First-principles data

- InGaZnO₄ (amorphous), O atom (bonded to 1 Ga and 3 Zn; 3.66 Å from the defect) at an O vacancy holding one H (charge -1; as H on metal; the missing O was bonded to 2 In, 1 Ga and 1 Zn; nearest metals In at 1.6 Å, In at 2.0 Å, Zn at 2.2 Å, Ga at 3.3 Å and Ga at 3.4 Å): r²SCAN (remark: not checked against measurements; a learned potential made the glass; metals trap two of the electrons, and in HSE06 such forms are almost never as stable as charge +1; without the cell's charged background, about 0.2 eV higher per unit of positive charge; with the core hole its sign may differ) initial-state ΔBE(O 1s) vs. the O mean in the defect-free film 0.14 eV, change in the atom's initial-state O 1s binding energy on introducing the defect -0.32 eV
- amorphous multicomponent oxide with In, Ga and Zn cations in a mole ratio of 3:1:2, O atom (bonded to 1 In and 2 Ga; 2.75 Å from the defect) at an O vacancy holding one H (charge -1; as H on metal; the missing O was bonded to 1 In, 1 Ga and 2 Zn; nearest metals Zn at 1.9 Å, Ga at 1.9 Å, Zn at 2.4 Å, In at 3.2 Å and Ga at 3.4 Å): r²SCAN (remark: not checked against measurements; a learned potential made the glass; it may ionize in a larger cell; metals trap two of the electrons, and in HSE06 such forms are almost never as stable as charge +1; without the cell's charged background, about 0.2 eV higher per unit of positive charge; with the core hole its sign may differ) initial-state ΔBE(O 1s) vs. the O mean in the defect-free film 0.53 eV, change in the atom's initial-state O 1s binding energy on introducing the defect 0.27 eV